Ba8AuO2 (C2/m) by r2SCAN+rVV10 => electric field gradient Vzz at O 0.87 ×10²¹ V/m², asymmetry parameter of the electric field gradient at O 0.55, magnitude of the O quadrupole coupling constant 0.538 MHz, O NQR frequency ν_NQR (highest line) 0.153 MHz
K2CaP4O12 (I-4) by r2SCAN shifted to the HSE06 gap => static refractive index n(0) 1.56, electronic dielectric constant 2.43, 589 nm refractive index 1.57, birefringence Δn at long wavelengths 0.009, birefringence (λ = 589 nm) 0.009, Abbe value 82